formula  space group  case  method  remark  result
RuRh4Pt7  P-3m1  Cu substituting for Pt (site 1 of 4), 14.3% Cu  PBEsol  -  N(E) within ~0.4 eV of E_F 1.426 states/eV per atom
In6ReO12  R-3  V_O[0] (3-fold site), 38 atoms per supercell  r2SCAN  doubtful  maximum local spin moment 1.693 μ_B
WCu4Al3  P4/mmm  (110) surface, 9.7 Å film  r²SCAN+SOC  doubtful: it includes the strain energy of another functional's geometry  surface energy σ 1.41 J/m2
Ga7AlN6As2  P3m1  Zn_Ga (site 4 of 7), substitution level 1/21  HSE06  -  N(E) within ~0.4 eV of E_F 0.065 states/eV per atom
CoPtCu4(10-10)  P-3m1  slab thickness = 4.5 Å  PBEsol  -  vacuum work function 4.89 eV
Ta2Nb5  -  thin film exposing the (0001) face, parent-cubic {111} orientation, with a thickness of about 13 Å  MS-B86bl  -  vacuum work function 3.72 eV
MgNi2Al(110)  Fm-3m  slab thickness = 6.2 Å  mBEEF  -  calculated bandgap energy 0.00 eV
Ti3Pt  Pm-3n  Cd substituting for Ti, 8.33% Cd  r2SCAN  -  N(E) within ~0.4 eV of E_F 1.078 states/eV per atom
zeta′-Ag2Ga  -  -  r2SCAN  -  calculated bandgap energy 0.00 eV
Ir2InO6  P-31m  -  v2-sregTM  -  N(E) within ~0.4 eV of E_F 0.599 states/eV per atom; spin polarisation of the electronic states near the Fermi level -20.42 %; maximum local spin moment 0.864 μ_B
Nb5Si3  P63/mcm  Hf substituting for Nb (8-fold site), 5% Hf  r2SCAN  -  lattice constant a 7.566 angstrom; lattice parameter c 5.271 angstrom; doped-site bond distance d_avg, averaged over the 8 nearest neighbours 2.691 angstrom; change in average atomic volume 0.615 %
Mn3FeCoPd2Ni  C2/m  -  HISS  -  magnetic moment per atom 2.42 μB/atom